Relaxed structures from a DFT study of interstitial H near the interface of SiO2 on the polar faces of Al0.25Ga0.75N

They can include metastable forms and reference structures, such as a clean host or a free molecule. Learned potentials proposed many of the starting structures, and made any amorphous part.

A periodic cell (Al20Ga59H7N75O73Si33, charge -1), relaxed in r2SCAN:
267
Lattice="11.4786 0 0 -0.4415 11.4701 0 0.8757 -0.6175 24.9292" pbc="T T T"
N 8.521 7.189 0.505
N 2.335 8.851 0.451
N 4.669 11.086 0.578
N 9.449 4.169 0.677
N 6.278 4.91 0.739
N 3.338 5.732 0.72
N 0.199 6.455 0.711
N 5.451 7.96 0.688
N 1.084 3.409 0.845
N 10.795 9.579 0.847
N 1.928 0.435 0.877
N 10.425 1.144 0.92
N 7.275 1.924 0.855
N 4.184 2.709 0.937
N 7.831 10.358 0.853
Ga 10.336 7.727 1.237
Ga 4.135 9.328 1.222
Ga 3.796 0.865 1.314
Ga 11.201 4.71 1.344
Ga 8.074 5.413 1.256
Ga 1.964 7.048 1.272
Ga 7.258 8.543 1.312
Al 1.097 10.083 1.285
Ga 6.833 0.109 1.352
Ga 9.066 2.405 1.404
Ga 2.84 3.986 1.425
Al 5.066 6.195 1.375
Al 9.536 10.873 1.445
Al 0.642 1.675 1.461
Ga 5.96 3.186 1.494
N 8.107 5.465 3.237
N 10.346 7.743 3.211
N 4.178 9.253 3.222
N 1.172 10.004 3.198
N 6.844 0.113 3.299
N 3.8 0.875 3.283
N 0.697 1.668 3.32
N 9.048 2.424 3.343
N 11.242 4.709 3.284
N 5.079 6.242 3.274
N 2.044 7.038 3.25
N 7.229 8.508 3.256
N 9.52 10.818 3.311
N 5.983 3.224 3.402
N 2.882 4.017 3.355
Ga 2.023 0.35 3.879
Ga 10.4 1.147 3.94
Ga 4.199 2.673 3.949
Ga 9.466 4.228 3.931
Al 6.395 4.992 3.917
Al 3.334 5.772 3.903
Ga 0.239 6.504 3.875
Ga 8.589 7.24 3.889
Al 5.497 8.013 3.87
Al 2.457 8.785 3.886
Ga 10.857 9.523 3.872
Ga 7.737 10.3 3.914
Ga 4.648 11.045 3.93
Ga 7.286 1.896 3.971
Ga 1.106 3.457 3.952
N 2.037 0.364 5.816
N 6.425 4.984 5.804
N 3.323 5.787 5.798
N 0.29 6.478 5.838
N 8.624 7.263 5.834
N 5.513 8.053 5.78
N 2.507 8.768 5.807
N 10.874 9.537 5.813
N 10.419 1.141 5.866
N 7.293 1.86 5.9
N 4.215 2.671 5.883
N 1.093 3.473 5.877
N 9.541 4.236 5.871
N 7.724 10.338 5.859
N 4.701 11.034 5.894
Al 2.027 7.018 6.429
Al 6.878 0.11 6.493
Ga 3.794 0.864 6.489
Ga 0.722 1.647 6.481
Ga 9.081 2.42 6.476
Ga 6.003 3.201 6.501
Ga 2.885 3.989 6.452
Al 11.283 4.731 6.455
Ga 8.177 5.483 6.52
Ga 5.109 6.257 6.481
Ga 10.408 7.761 6.461
Ga 7.293 8.537 6.483
Al 4.242 9.281 6.466
Ga 1.159 10.057 6.467
Ga 9.531 10.808 6.459
N 11.301 4.719 8.331
N 2.051 7.013 8.328
N 6.906 0.129 8.384
N 3.791 0.909 8.438
N 0.793 1.611 8.411
N 9.097 2.406 8.389
N 2.946 3.961 8.375
N 10.404 7.78 8.393
N 7.289 8.513 8.431
N 4.31 9.259 8.391
N 1.195 10.122 8.42
N 9.56 10.801 8.379
N 5.993 3.229 8.452
N 8.147 5.457 8.465
N 5.183 6.242 8.452
Al 4.233 2.702 8.946
Ga 10.453 1.13 8.995
Ga 1.159 3.446 9.007
Ga 9.544 4.189 9.028
Ga 3.389 5.733 9.036
Ga 0.253 6.502 8.985
Ga 2.494 8.801 8.962
Ga 4.712 11.105 9.024
Al 2.078 0.386 9.089
Ga 7.341 1.915 9.073
Al 6.434 4.957 9.135
Ga 8.648 7.254 9.097
Al 5.596 7.985 9.061
Ga 10.892 9.557 9.071
Ga 7.802 10.308 9.057
N 4.206 2.739 10.774
N 10.492 1.175 10.871
N 1.152 3.424 10.92
N 9.569 4.131 10.93
N 0.318 6.545 10.914
N 2.559 8.771 10.942
N 2.113 0.404 11.035
N 7.389 1.908 11.036
N 3.337 5.789 11.001
N 8.669 7.238 11.024
N 5.562 8.012 10.992
N 10.947 9.562 10.987
N 7.862 10.306 10.974
N 4.718 11.063 11.022
N 6.418 4.93 11.097
Al 2.031 7.035 11.287
Al 4.289 9.295 11.282
Al 0.734 1.679 11.537
Ga 11.33 4.718 11.549
Ga 3.918 1.011 11.564
Al 9.184 2.384 11.584
Ga 5.933 3.072 11.578
Ga 2.889 3.951 11.627
Ga 8.272 5.415 11.645
Ga 9.64 10.87 11.615
Ga 6.995 0.103 11.683
Ga 10.452 7.792 11.743
Ga 7.379 8.538 11.675
Ga 1.202 10.064 11.697
Ga 5.098 6.226 11.807
O 5.045 1.875 13.015
H 2.957 3.907 13.142
O 0.575 1.664 13.238
O 9.422 2.104 13.258
O 11.371 5.146 13.304
H 10.459 7.876 13.265
O 7.053 -0.195 13.444
O 8.665 5.17 13.379
O 1.496 9.454 13.392
O 9.935 11.104 13.398
O 7.174 8.66 13.467
O 4.936 6.113 13.634
Si 10.624 1.176 13.854
Si 10.046 5.191 14.207
Si 7.115 10.024 14.347
Si 5.073 2.223 14.624
O 3.226 7.806 14.564
O 3.561 10.426 14.647
O 6.252 3.359 14.726
Si 2.442 9.235 14.66
Si 4.05 6.444 14.947
H 8.388 10.295 14.994
O 3.61 2.743 15.079
O 2.921 5.287 15.225
O 9.99 6.518 15.18
O 10.09 3.982 15.273
O 10.739 1.426 15.466
O 5.986 9.913 15.536
O 5.434 0.956 15.552
Si 4.695 10.845 15.745
O 1.075 3.35 15.804
Si 2.622 3.8 15.813
O 7.618 5.533 15.84
Si 11.008 2.919 16.042
Si 6.981 4.033 16.018
O 1.69 9.295 16.072
Si 8.811 6.587 16.264
O 4.904 6.605 16.367
O 8.407 8.153 16.507
O 7.991 2.963 16.677
O 10.685 9.588 16.654
O 5.782 4.251 17.094
O 4.139 10.585 17.243
Si 0.675 9.313 17.298
Si 9.212 9.334 17.28
O 2.994 3.784 17.372
O 8.309 10.664 17.493
O 10.461 2.937 17.593
Si 5.444 5.732 17.661
O 9.326 6.092 17.726
Si 8.888 2.871 18.029
O 0.761 7.875 18.065
O 1.101 10.495 18.353
O 6.787 6.216 18.487
Si 4.965 -0.462 18.752
O 6.543 -0.198 18.83
Si 8.13 -0.055 18.804
O 8.576 1.489 18.794
Si 3 4.569 18.758
O 4.279 5.573 18.777
O 9.603 8.895 18.807
O 1.674 5.481 18.947
Si 8.29 5.688 18.904
O 8.414 4.071 19.035
O 4.226 0.946 19.075
Si 1.212 6.98 19.336
O 3.104 3.384 19.848
O 4.105 9.794 19.757
Si 1.373 -0.45 19.887
O 2.479 7.694 20.046
Si 3.364 1.819 20.134
Si 9.625 9.814 20.145
O 8.275 10.694 20.147
O 1.911 1.058 20.162
O 8.775 6.375 20.285
O 10.844 10.878 20.259
O 11.444 6.813 20.367
Si 3.032 9.054 20.716
O 1.773 10.064 20.889
Si 10.016 7.079 21.05
O 9.761 8.67 21.268
O 4.254 1.872 21.491
O 5.816 -0.233 22.04
O 3.58 8.666 22.206
Si 5.238 1.17 22.547
O 10.028 6.455 22.571
O 6.128 8.664 23.149
O 5.374 4.222 23.216
O 6.436 1.962 23.315
O 11.492 4.307 23.263
O 1.544 7.333 23.277
O 10.252 1.922 23.374
O 8.798 4.085 23.381
O 2.777 4.717 23.35
O 7.39 6.266 23.415
O 1.594 0.887 23.497
O 4.68 6.64 23.545
Ga 6.046 10.412 23.494
O 8.239 -0.546 23.555
O 8.71 8.344 23.625
Si 2.708 8.386 23.562
O 10.37 10.347 23.599
O 4.173 0.637 23.729
Ga 7.034 3.726 23.714
Ga 1.21 5.584 23.684
Si 8.94 6.759 23.714
O 2.025 9.872 23.714
Si 10.239 3.469 23.788
Si 4.228 5.097 23.849
Si 6.152 7.269 23.842
Ga 11.326 0.59 23.869
Si 2.756 -0.046 24.05
Si 8.897 9.877 24.01
H 1.988 2.781 24.749
H 8.124 1.273 24.759
H 11.619 9.051 24.755
H 5.155 2.124 24.852

A periodic cell (Al20Ga59H7N75O73Si33, charge -1), relaxed in r2SCAN:
267
Lattice="11.4786 0 0 -0.4415 11.4701 0 0.8757 -0.6175 24.9292" pbc="T T T"
N 2.271 8.842 0.44
N 8.476 7.183 0.485
N 4.598 11.063 0.579
N 9.377 4.16 0.675
N 6.219 4.9 0.735
N 3.269 5.722 0.715
N 0.132 6.45 0.696
N 5.404 7.934 0.677
N 1.009 3.401 0.837
N 10.732 9.571 0.833
N 7.763 10.324 0.827
N 1.855 0.422 0.854
N 10.349 1.137 0.918
N 7.2 1.907 0.855
N 4.109 2.704 0.946
Ga 8.007 5.413 1.247
Ga 10.27 7.72 1.228
Ga 4.07 9.3 1.208
Ga 6.771 0.087 1.338
Ga 3.72 0.855 1.3
Ga 11.127 4.704 1.331
Ga 1.892 7.035 1.26
Ga 7.198 8.518 1.3
Al 1.028 10.074 1.276
Al 0.569 1.663 1.446
Ga 8.988 2.396 1.396
Ga 2.76 3.981 1.421
Al 4.996 6.178 1.369
Al 9.461 10.86 1.426
Ga 5.887 3.176 1.49
N 8.009 5.46 3.232
N 1.947 7.025 3.245
N 10.25 7.733 3.204
N 7.133 8.494 3.246
N 4.081 9.234 3.208
N 1.076 9.995 3.188
N 6.749 0.098 3.285
N 3.701 0.865 3.272
N 0.601 1.657 3.307
N 8.948 2.416 3.336
N 11.143 4.702 3.274
N 4.981 6.228 3.267
N 9.419 10.806 3.297
N 5.885 3.218 3.399
N 2.781 4.011 3.351
Ga 1.923 0.34 3.868
Ga 10.298 1.137 3.92
Ga 4.097 2.667 3.936
Ga 1.004 3.448 3.938
Ga 9.365 4.221 3.918
Al 6.293 4.987 3.915
Al 3.237 5.762 3.902
Ga 0.139 6.493 3.868
Ga 8.489 7.233 3.886
Al 5.398 7.998 3.86
Al 2.356 8.773 3.874
Ga 10.758 9.514 3.858
Ga 7.635 10.284 3.907
Ga 4.548 11.03 3.907
Ga 7.184 1.883 3.957
N 1.907 0.354 5.808
N 10.289 1.131 5.849
N 6.296 4.988 5.807
N 3.206 5.777 5.8
N 0.162 6.467 5.838
N 8.495 7.259 5.833
N 5.386 8.039 5.769
N 2.376 8.756 5.796
N 10.749 9.528 5.802
N 7.163 1.851 5.887
N 4.087 2.669 5.87
N 0.965 3.462 5.864
N 9.414 4.23 5.861
N 7.592 10.322 5.857
N 4.57 11.02 5.867
Ga 2.752 3.981 6.447
Al 11.155 4.714 6.447
Al 1.903 7.003 6.418
Ga 10.275 7.756 6.448
Al 4.113 9.267 6.448
Ga 9.399 10.798 6.433
Al 6.735 0.101 6.476
Ga 3.672 0.857 6.461
Ga 0.588 1.64 6.462
Ga 8.949 2.413 6.453
Ga 5.873 3.2 6.486
Ga 8.049 5.478 6.513
Ga 4.984 6.261 6.509
Ga 7.148 8.519 6.492
Ga 1.032 10.047 6.456
N 11.154 4.691 8.326
N 1.907 6.988 8.314
N 6.726 0.121 8.363
N 3.64 0.91 8.398
N 0.619 1.6 8.398
N 8.942 2.404 8.368
N 5.843 3.238 8.434
N 2.778 3.947 8.374
N 10.245 7.782 8.388
N 7.109 8.492 8.449
N 4.148 9.242 8.355
N 1.039 10.113 8.425
N 9.4 10.791 8.359
N 8.002 5.457 8.459
N 5.034 6.258 8.5
Al 4.085 2.696 8.924
Ga 0.099 6.488 8.938
Ga 2.361 8.776 8.939
Al 1.937 0.404 9.032
Ga 10.278 1.122 8.961
Ga 7.176 1.911 9.035
Ga 1.003 3.414 9.031
Ga 9.387 4.187 9.014
Ga 3.243 5.708 9.046
Ga 10.725 9.554 9.044
Ga 7.622 10.297 8.996
Ga 4.517 11.063 9.025
Al 6.293 4.957 9.148
Ga 8.486 7.248 9.105
Al 5.399 8.027 9.159
N 4.041 2.759 10.738
N 0.133 6.519 10.85
N 10.265 1.142 10.856
N 9.406 4.128 10.918
N 2.333 8.726 10.894
N 7.657 10.302 10.902
N 1.958 0.425 10.976
N 7.228 1.905 10.993
N 0.958 3.33 10.97
N 3.173 5.755 11.028
N 8.516 7.24 11.039
N 10.755 9.597 11.03
N 4.47 11.046 10.966
N 6.295 4.926 11.108
N 5.336 8.096 11.132
Al 1.844 6.984 11.24
Ga 1.09 10.091 11.423
Ga 6.719 0.104 11.528
Al 0.513 1.56 11.549
Al 8.995 2.396 11.546
Ga 11.172 4.699 11.511
Ga 9.377 10.864 11.532
Ga 3.787 1.044 11.572
Ga 5.763 3.062 11.594
Ga 2.727 3.903 11.65
Ga 8.139 5.413 11.697
Ga 10.297 7.756 11.737
Ga 7.206 8.548 11.695
Al 3.96 9.371 11.723
Ga 4.963 6.237 11.804
O 4.937 1.884 12.941
O 11.676 0.91 13.143
O 9.367 2.231 13.226
H 2.776 3.769 13.163
O 11.42 5.211 13.229
H 10.567 7.893 13.237
O 2.945 9.642 13.22
O 6.235 10.947 13.206
O 8.738 5.25 13.395
O 7.711 8.815 13.449
O 5.033 6.157 13.621
O 8.966 11.119 13.628
Si 10.27 1.112 13.932
Si 7.469 10.306 14.008
H 6.864 1.72 14.074
Si 10.138 5.254 14.199
Si 5.49 2.099 14.596
O 3.201 7.55 14.812
Si 3.119 9.153 14.789
O 6.185 3.636 14.934
Si 4.187 6.265 14.995
O 3.875 2.542 15.082
O 10.319 4.021 15.219
O 3.119 5.061 15.168
O 10.125 6.57 15.181
O 4.538 9.749 15.207
O 10.636 1.45 15.465
O 7.026 10.481 15.55
O 5.49 0.858 15.718
O 1.287 3.097 15.697
Si 2.87 3.566 15.764
O 1.91 9.535 15.82
Si 11.181 2.918 15.993
O 7.797 5.611 15.956
Si 5.469 10.815 15.977
Si 7.124 4.102 16.142
Si 8.987 6.692 16.307
O 5.107 6.462 16.365
O 8.669 8.291 16.535
O 8.211 3.014 16.687
O 10.94 9.692 16.7
Si 1.003 9.393 17.163
O 3.128 3.748 17.348
O 6.105 4.253 17.403
Si 9.485 9.409 17.39
O 5.188 10.457 17.522
O 10.701 3.031 17.554
O 8.597 10.737 17.712
Si 5.659 5.76 17.754
O 9.532 6.238 17.768
O 1.089 7.935 17.926
Si 9.134 2.972 18.032
O 1.51 10.524 18.235
O 6.977 6.356 18.563
Si 3.191 4.589 18.699
O 4.424 5.65 18.784
O 8.946 1.613 18.878
O 1.873 5.52 18.904
Si 8.489 5.802 18.931
O 9.891 8.903 18.884
Si 8.528 0.073 19.049
O 8.658 4.186 19.022
Si 5.053 10.991 19.026
O 4.528 0.83 19.141
Si 1.431 7.037 19.257
O 6.972 0.015 19.402
Si 1.756 -0.387 19.753
O 3.421 3.418 19.785
O 4.549 9.692 19.887
O 2.144 1.168 19.965
O 2.651 7.791 20.011
Si 3.628 1.843 20.056
Si 10.023 9.832 20.213
O 11.267 10.848 20.181
O 8.973 6.475 20.32
O 11.646 6.84 20.288
O 8.759 10.814 20.341
Si 3.316 9.077 20.733
O 2.211 10.255 20.812
Si 10.259 7.107 21.07
O 10.145 8.701 21.345
O 4.371 1.912 21.491
O 5.759 -0.263 22.103
O 3.642 8.63 22.271
Si 5.247 1.167 22.595
O 10.145 6.456 22.594
O 6.156 8.633 23.15
O 5.32 4.153 23.245
O 1.514 7.329 23.249
O 11.48 4.252 23.282
O 2.733 4.725 23.333
O 6.456 1.929 23.372
O 10.169 1.912 23.376
O 8.768 4.106 23.367
O 7.405 6.255 23.389
O 1.529 0.892 23.487
O 4.692 6.591 23.528
O 8.738 8.332 23.543
Ga 6.003 10.367 23.527
O 8.188 -0.561 23.559
Si 2.667 8.389 23.554
O 10.326 10.355 23.606
O 4.109 0.684 23.731
Ga 7.007 3.717 23.718
Ga 1.16 5.581 23.668
Si 8.963 6.748 23.669
O 1.989 9.879 23.656
Si 10.192 3.458 23.787
Si 4.187 5.073 23.842
Si 6.151 7.232 23.828
Ga 11.264 0.597 23.866
Si 2.701 -0.04 24.022
Si 8.853 9.859 23.983
H 1.912 2.774 24.741
H 11.552 9.043 24.741
H 8.036 1.263 24.759
H 5.07 2.134 24.862

A periodic cell (Al20Ga59H7N75O73Si33, charge -1), relaxed in r2SCAN:
267
Lattice="11.4786 0 0 -0.4415 11.4701 0 0.8757 -0.6175 24.9292" pbc="T T T"
N 2.274 8.834 0.422
N 8.47 7.176 0.491
N 4.595 11.049 0.563
N 9.373 4.15 0.66
N 6.218 4.886 0.723
N 3.271 5.711 0.692
N 0.132 6.439 0.673
N 5.402 7.919 0.662
N 1.844 0.404 0.843
N 7.194 1.895 0.843
N 1.005 3.386 0.821
N 10.726 9.554 0.819
N 7.753 10.311 0.814
N 10.344 1.129 0.909
N 4.103 2.691 0.934
Ga 8.003 5.398 1.243
Ga 1.893 7.021 1.242
Ga 10.267 7.703 1.219
Ga 4.068 9.285 1.196
Ga 6.763 0.076 1.329
Ga 3.712 0.84 1.284
Ga 11.125 4.692 1.314
Ga 7.19 8.507 1.297
Al 1.022 10.055 1.263
Al 0.564 1.65 1.44
Ga 8.979 2.386 1.385
Ga 2.755 3.97 1.405
Al 4.993 6.163 1.359
Al 9.455 10.846 1.408
Ga 5.881 3.161 1.48
N 7.996 5.437 3.223
N 1.939 7 3.227
N 10.239 7.708 3.19
N 7.121 8.475 3.237
N 4.071 9.212 3.192
N 1.065 9.971 3.174
N 6.736 0.081 3.273
N 3.689 0.845 3.254
N 0.591 1.64 3.298
N 8.932 2.399 3.323
N 2.772 3.99 3.333
N 11.134 4.681 3.256
N 4.972 6.206 3.257
N 9.405 10.785 3.277
N 5.872 3.198 3.388
Ga 10.741 9.492 3.837
Ga 1.913 0.319 3.855
Ga 10.283 1.117 3.899
Ga 4.084 2.645 3.926
Ga 0.998 3.432 3.929
Ga 9.357 4.201 3.907
Al 6.281 4.963 3.912
Al 3.227 5.735 3.894
Ga 0.13 6.47 3.855
Ga 8.476 7.21 3.873
Al 5.385 7.975 3.852
Al 2.346 8.746 3.858
Ga 7.619 10.266 3.894
Ga 4.534 11.01 3.894
Ga 7.168 1.865 3.954
N 1.891 0.326 5.793
N 10.265 1.105 5.824
N 9.401 4.205 5.848
N 6.279 4.955 5.804
N 3.191 5.737 5.794
N 0.146 6.436 5.822
N 8.473 7.228 5.818
N 5.367 8.01 5.758
N 2.361 8.719 5.777
N 10.719 9.496 5.778
N 7.566 10.297 5.84
N 4.549 10.991 5.848
N 7.138 1.828 5.885
N 4.069 2.638 5.857
N 0.958 3.442 5.855
Ga 0.562 1.618 6.431
Ga 8.93 2.39 6.437
Al 11.141 4.684 6.443
Al 1.888 6.964 6.406
Ga 10.254 7.719 6.426
Al 4.095 9.242 6.436
Ga 1.007 10.008 6.414
Ga 9.372 10.775 6.408
Al 6.707 0.073 6.468
Ga 3.659 0.83 6.459
Ga 5.84 3.171 6.501
Ga 2.747 3.939 6.466
Ga 8.033 5.445 6.506
Ga 4.965 6.23 6.5
Ga 7.129 8.492 6.477
N 8.923 2.381 8.347
N 11.136 4.655 8.324
N 1.887 6.937 8.301
N 4.125 9.213 8.342
N 9.359 10.765 8.333
N 6.686 0.089 8.352
N 3.616 0.867 8.392
N 0.579 1.579 8.355
N 2.778 3.891 8.404
N 10.215 7.731 8.362
N 7.086 8.461 8.432
N 0.994 10.056 8.367
N 5.801 3.205 8.452
N 7.984 5.419 8.452
N 5.012 6.224 8.485
Ga 10.249 1.093 8.94
Ga 0.078 6.45 8.931
Ga 2.333 8.736 8.894
Al 1.886 0.358 8.953
Ga 7.157 1.882 9.012
Al 4.062 2.623 9.014
Ga 0.989 3.376 9.026
Ga 9.368 4.151 9.022
Ga 10.672 9.509 8.983
Ga 7.581 10.274 8.982
Al 6.273 4.932 9.142
Ga 3.228 5.666 9.052
Ga 8.457 7.213 9.091
Al 5.374 7.99 9.135
Ga 4.483 11.031 9.06
N 1.835 0.346 10.819
N 10.23 1.108 10.839
N 11.59 6.479 10.847
N 2.282 8.696 10.843
N 7.224 1.884 10.935
N 4.035 2.618 10.856
N 9.393 4.092 10.938
N 7.605 10.282 10.892
N 0.957 3.29 10.967
N 3.16 5.714 11.039
N 8.481 7.213 11.028
N 10.67 9.531 10.966
N 4.441 10.986 11.011
N 6.286 4.928 11.097
N 5.313 8.043 11.095
Al 1.825 6.951 11.233
Ga 0.993 10.045 11.247
Ga 6.681 0.109 11.517
Al 0.498 1.507 11.488
Al 8.966 2.346 11.547
Ga 11.172 4.655 11.514
Ga 9.339 10.829 11.493
Ga 5.797 3.069 11.576
Ga 3.608 0.887 11.714
Ga 2.729 3.836 11.68
Ga 8.132 5.392 11.702
Ga 10.262 7.717 11.712
Ga 7.167 8.526 11.658
Al 3.923 9.273 11.692
Ga 4.946 6.212 11.812
O 11.694 0.941 13.109
H 3.23 0.781 13.198
O 9.297 2.14 13.244
O 5.485 2.233 13.159
H 2.746 3.821 13.206
O 11.438 5.167 13.236
H 10.508 7.873 13.216
O 3.045 9.217 13.241
O 6.902 -0.134 13.276
O 8.761 5.316 13.41
O 7.552 8.886 13.42
O 5.005 6.21 13.65
O 9.079 11.041 13.682
Si 10.306 1.084 13.92
Si 7.508 10.382 14.005
Si 10.161 5.259 14.208
Si 5.449 2.415 14.739
Si 3.221 9.234 14.858
O 6.529 3.612 15.007
Si 4.36 6.342 15.123
O 4.351 10.349 15.077
O 3.929 2.75 15.205
O 10.299 4.007 15.228
O 10.229 6.557 15.222
O 3.143 5.255 15.277
O 3.679 7.781 15.336
O 10.718 1.461 15.442
O 7.005 10.459 15.548
O 5.918 1.169 15.663
O 1.317 3.22 15.661
Si 2.845 3.76 15.831
O 1.904 9.534 15.792
Si 5.52 11.052 15.922
Si 11.225 2.933 15.974
O 8.002 5.528 16.113
Si 7.353 4.032 16.308
O 5.389 6.279 16.41
Si 9.147 6.669 16.401
O 8.745 8.25 16.597
O 10.967 9.716 16.722
O 8.389 2.906 16.83
Si 1.037 9.425 17.159
O 3.121 3.819 17.411
Si 9.533 9.405 17.431
O 5.165 10.68 17.45
O 6.272 4.127 17.526
O 10.87 3.008 17.571
O 8.626 10.723 17.742
Si 5.835 5.65 17.849
O 9.716 6.25 17.865
O 1.122 7.982 17.951
Si 9.344 2.917 18.148
O 1.543 10.571 18.222
O 7.139 6.256 18.659
Si 3.257 4.65 18.765
O 4.556 5.628 18.827
O 1.969 5.607 18.948
O 9.952 8.903 18.921
Si 5.532 -0.359 18.994
O 9.17 1.565 19.003
Si 8.673 5.769 19.014
Si 8.598 0.063 19.093
O 8.887 4.157 19.108
O 4.576 0.949 19.157
Si 1.505 7.115 19.287
O 7.026 0.106 19.364
Si 1.778 -0.336 19.738
O 4.591 9.796 19.835
O 2.155 1.224 19.932
O 3.444 3.479 19.851
O 2.74 7.883 19.993
Si 3.633 1.899 20.089
Si 10.076 9.832 20.248
O 11.289 10.886 20.176
O 9.102 6.467 20.402
O 11.756 6.883 20.351
O 8.763 10.749 20.384
Si 3.381 9.174 20.723
O 2.256 10.335 20.801
Si 10.374 7.129 21.145
O 10.249 8.723 21.392
O 4.336 1.918 21.54
O 5.777 -0.254 22.086
O 3.682 8.706 22.262
Si 5.242 1.158 22.608
O 10.232 6.48 22.667
O 6.179 8.624 23.133
O 5.344 4.175 23.212
O 1.579 7.301 23.197
O 8.777 4.103 23.343
O 11.498 4.224 23.268
O 2.745 4.705 23.312
O 6.444 1.929 23.383
O 10.166 1.901 23.359
O 7.426 6.252 23.377
O 8.185 -0.567 23.545
O 1.532 0.878 23.469
O 4.693 6.597 23.505
O 8.75 8.328 23.523
Si 2.695 8.388 23.53
Ga 6.001 10.355 23.515
Ga 1.172 5.567 23.648
O 1.968 9.857 23.644
O 10.322 10.354 23.609
O 4.115 0.636 23.735
Ga 7.017 3.717 23.711
Si 8.981 6.748 23.679
Si 10.197 3.448 23.772
Si 4.197 5.07 23.819
Si 6.161 7.223 23.813
Ga 11.266 0.595 23.861
Si 2.692 -0.063 24.014
Si 8.848 9.854 23.974
H 8.028 1.251 24.747
H 1.908 2.758 24.725
H 11.55 9.026 24.727
H 5.074 2.125 24.851
